First-principles data

* tetragonal Mo1 Pt1 (No. 123): HSE volume 14.9 Å³/atom